Crystal  Symmetry  System  Functional  Result
NbW$_2$GeSi$_5$  Cm  neutral antisite Ge on the W sublattice (next to 2 Ge and 8 Si), 27-atom supercell  GGA-PBE  density of states within about 0.4 eV of the Fermi energy 0.253 states/eV per atom
TaSe$_2$  P6$_3$/mmc  free-standing 2D crystal, thickness 1 layer  WC  DOS at the Fermi level 0.906 states/eV per atom